DFT results

r2SCAN+rVV10 run on CsAgBrF in P6₃mc finished: hole mass (in the ab plane) = 0.94 m_e, hole mass (along c) = 38 m_e
r²SCAN run on YNbO₄ in P2/c finished: hole mass (at 14° from [10−1]) = 1.3 m_e, hole mass (at 17° from [101]) = 3.1 m_e, hole mass (along b) = 3.5 m_e
r2SCAN+rVV10 run on NH₄TlCl₄ in I4₁/a finished: hole mass (in the ab plane) = 14 m_e, hole mass (along c) = 2.7 m_e
r²SCAN run on CaP₃O₉ in C222₁ finished: hole mass (along a) = 8.8 m_e, hole mass (along c) = 8.9 m_e, hole mass (along b) = 11 m_e
r2SCAN+U run on Ti₂VO₆ in P4₂/mnm finished: hole mass (in the ab plane) = 9.8 m_e, hole mass (along c) = 9.9 m_e
r2SCAN+rVV10 run on LaPdBr in P-3m1 finished: hole mass (in the ab plane) = 1.4 m_e, hole mass (along c) = 6.6 m_e
r2SCAN+rVV10 run on Cs₆H₄S in Cmcm finished: hole mass (along a) = 4.3 m_e, hole mass (along c) = 19 m_e, hole mass (along b) = 26 m_e
r2SCAN+rVV10 run on AgBCl₄ in P4̄2c finished: hole mass (in the ab plane) = 3.2 m_e, hole mass (along c) = 1.2 m_e
r2SCAN+rVV10 run on C₁₃H₁₉NO₄ in P2₁ finished: hole mass (along b) = 26 m_e
r2SCAN+U+rVV10 run on BaCrCl₄ in C2/m finished: hole mass (along b) = 14 m_e, hole mass (along a) = 18 m_e
r²SCAN run on Ba₃Co(CN)₃ in P6₃/m finished: hole mass (in the ab plane) = 3.5 m_e, hole mass (along c) = 0.82 m_e
r2SCAN+U run on Bi₂NiMnO₆ in C2/c finished: hole mass (at 13° from c) = 1.4 m_e, hole mass (at 13° from the normal to the bc plane) = 2.2 m_e, hole mass (along b) = 5.0 m_e
r²SCAN run on Rb₂PdTe₃O₁₂ in R3̄m finished: hole mass (in the ab plane) = 5.0 m_e, hole mass (along c) = 2.3 m_e
r2SCAN+rVV10 run on AgC3O2N4H3 in P-1 finished: hole mass (at 19° from [011]) = 7.6 m_e, hole mass (at 6° from [101]) = 19 m_e
r2SCAN+U run on Zn₄MnO₅ in P3m1 finished: hole mass (in the ab plane) = 7.2 m_e
r2SCAN+rVV10 run on RbSrLaBr₆ in P3̄1c finished: hole mass (in the ab plane) = 15 m_e, hole mass (along c) = 2.1 m_e